DFT results

## langasite-type La3Zn3Ge2SbO14, (10-10) surface plane, O-terminated, with La beneath
r²SCAN results
calculated electronic band gap of the surface: 3.55 eV

## SrErCuS3 (space group No. 63), (130) surface plane, Cu-terminated, with SrS beneath
r²SCAN results
remark: 4f levels left out
calculated electronic band gap of the surface: 1.55 eV

## beta-Zr2O(PO4)2, (100) surface plane, terminated by 2 O, with Zr2O5P2 beneath
r²SCAN results
calculated electronic band gap of the surface: 4.47 eV

## Ag3In(PO4)2 (space group No. 12), (110) surface plane, terminated by AgO (out of AgPO), with P (out of AgPO) and 2 O beneath
r²SCAN results
calculated electronic band gap of the surface: 1.77 eV

## Sb2S3 (space group C2/m), (100) surface, ending in S over SbS
r2SCAN+rVV10 results
calculated electronic band gap of the surface: 1.23 eV

## Rb3Cu2Cl7 (space group No. 68), (110) surface plane, terminated by Cl (out of RbCl2), with RbCl (out of RbCl2) and Cl beneath
r2SCAN+rVV10 results
calculated electronic band gap of the surface: 0.63 eV

## CuMg2V2O8 (space group P21/c), (001) surface, ending in O (out of VO) over O, V (out of VO) and Mg
r²SCAN results
calculated electronic band gap of the surface: 0.80 eV

## CaSi2B2O8 (space group No. 2), (100) surface plane, O-terminated, with SiO beneath
r²SCAN results
calculated electronic band gap of the surface: 6.30 eV

## gamma-Si3N4 (space group Fd-3m), (100) surface, ending in half a plane of Si over Si2N4
r²SCAN results
calculated electronic band gap of the surface: 0.35 eV

## NASICON-type MnTi4(PO4)6, (01-12) surface plane, P-terminated, with 2 O beneath
r2SCAN+U results
calculated electronic band gap of the surface: 1.91 eV

## alpha'-Sr2SiO4 (space group Pnma), (010) surface, ending in O over Sr2SiO2
r²SCAN results
calculated electronic band gap of the surface: 4.09 eV

## AgZn2InTe4 (space group No. 121), (001) surface plane, terminated by half a plane of Zn, with 2 Te beneath
r2SCAN+rVV10 results
calculated electronic band gap of the surface: 1.08 eV

## V2S3 (space group P21/m), (10-1) surface, ending in S over S and V
r²SCAN results
calculated electronic band gap of the surface: 0.22 eV

## Ba4PtTi2O10 (space group No. 64), (100) surface plane, terminated by half a plane of O, with 2 O and Ba4PtTi2O4 beneath
r²SCAN results
calculated electronic band gap of the surface: 2.08 eV

## Sr3AlSb3 (space group Cmce), (001) surface, ending in Sr over 2 Sr
r2SCAN+rVV10 results
calculated electronic band gap of the surface: 0.80 eV

## orthorhombic CrVO4 (space group No. 63), (010) surface plane, terminated by half a plane of Cr, with 2 O beneath
r2SCAN+U results
calculated electronic band gap of the surface: 1.52 eV

## Ba3Hf2TiO9 (space group P-3m1), (10-12) surface, ending in half a plane of O over Ba3Hf2TiO3
r²SCAN results
calculated electronic band gap of the surface: 2.91 eV

## Na4CoO4 (space group No. 2), (110) surface plane, Na-terminated, with O beneath
r2SCAN+U results
calculated electronic band gap of the surface: 1.95 eV

## LiMgInMo3O12 (space group P-1), (01-1) surface, ending in 3 O over 2 O and LiMgInO
r²SCAN results
calculated electronic band gap of the surface: 3.60 eV

## C9H8MnO6 (space group P21), (001) surface, ending in 2 H (out of C2H3) over 2 C (out of C2H), CH, C, H (out of C2H), C2H (out of C2H3) and CHO
r2SCAN+rVV10 results
calculated electronic band gap of the surface: 2.33 eV

## LaMnSbO6 (space group No. 149), (11-20) surface plane, O-terminated, with O and O beneath
r2SCAN+U results
calculated electronic band gap of the surface: 1.78 eV

## KNa2FeO3 (space group No. 62), (001) surface plane, terminated by 2 Na, with O beneath
r2SCAN+U results
calculated electronic band gap of the surface: 1.26 eV

## CoSbS (space group No. 61), (001) surface plane, Sb-terminated, with Co beneath
r²SCAN results
calculated electronic band gap of the surface: 0.24 eV

## ordered GeSe0.75S0.25 (space group No. 2), (-112) surface plane, terminated by 2 Se, with Se beneath
r2SCAN+rVV10 results
calculated electronic band gap of the surface: 1.11 eV